formula; space group; case; functional; surface energy [J/m2]
GaZnAg2Ca4; No. 166; (11-20)-oriented surface, 10.3 Å film; DFT (r2SCAN); 0.7
RuWTi2; No. 123; (110)-oriented surface, 10.9 Å film; MACE-MPA-0 (machine-learned potential); 2.4